Formula	Space group	Case	experiment	Theory	Remark	Result
B7N6Sb	I-4m2	-	-	PBE	doubtful: it includes the strain energy of another functional's geometry	E_f -0.6 eV atom⁻¹
TaHfS₃Te	P3m1	at a pressure of 0.5 GPa	-	PBE+D3(BJ)	-	atomic volume 21 Å3/atom
tetragonal KNbO₃	-	+1.6% axial strain in the [100] direction	unstrained KNbO3 (Amm2): electronic permittivity = 4.69, refractive index = 2.2 (single crystal, at 633 nm)	r2SCAN+D3(BJ)	-	frequency of the lowest Γ-point optical mode (negative values denote imaginary frequencies) -224.1 cm^-1; mean clamped-ion dielectric constant 5.235; long-wavelength refractive index n_∞ averaged over polarisation directions 2.288
InGa₄P₃As₂	R3m	+1% axial strain in the [0001] direction	-	PBE	-	atomic volume 23 Å3/atom
Ba₄SbNbS₈	C2/m	-	-	r2SCAN	-	atomic volume 28 Å3/atom
Li₄AgF₅	I4/mmm	-	-	PBEsol	-	atomic volume 11 Å3/atom
Ta2V2Rh3Pd9	P-6m2	-	-	PBE	-	unit-cell parameter a 5.537 Å; lattice parameter c 9.031 Å
RuNi₂Al	Fm-3m	in the unit cell of MnNi₂Al	-	LDA	-	density of states N(E) averaged over approximately E_F ± 0.2 eV 1.441 states/eV per atom; mean magnitude of the group velocity on the Fermi surface 1.433 10⁵ m/s; electron spin polarization in an energy window around E_F -34.95 %; highest spin magnetic moment among all atomic sites 0.448 μ_B
cubic KCdF3	Pm-3m	at 6 GPa	-	PBEsol	-	CBM effective mass 0.45 m_e
ordered In₀.₇₅Ga₀.₂₅P	R3m	-1.6% biaxial strain parallel to (0001)	-	PBEsol	-	hole conductivity effective mass (directional harmonic mean) 0.146 m_e; E_strain 5.767 meV atom⁻¹; average in-plane stress (tensile positive) -2.412 GPa
K₂GeF₆	P-3m1	-1.5% axial strain in the [0001] direction	-	PBEsol	-	static dielectric constant ε_0 7
rock-salt SrSe	Fm-3m	-	a = 6.243 Å (NaCl type, 298 K), density = 4.54 g/cm³	PBE	-	unit-cell parameter a 6.295 Å; calculated density 4.435 g/cm³; average nearest-neighbor distance ⟨d_NN⟩ 3.148 Å
FePt₂Ni	P4/mmm	-	-	EAM (force field)	not the ground state	atomic volume 13 Å3/atom
ordered Ga₀.₅Al₁.₅O₃	R3	+1.5% equibiaxial strain in (0001), other strain components zero	-	LDA	-	average nearest-neighbor distance ⟨d_NN⟩ 1.876 Å; shortest Al nearest-neighbour distance 1.870 Å; longest Al–X distance (X = first-shell neighbor) 1.984 Å
Ge₂BiSbTe₅	R3m	-	-	optB88-vdW	doubtful: the gap is so narrow that the bands may be inverted	CBM effective mass 0.18 m_e
ordered In₀.₇₅Al₀.₂₅N	C2/m	-1% axial strain in the [001] direction	-	rev-vdW-DF2	-	calculated electronic band gap 0.7 eV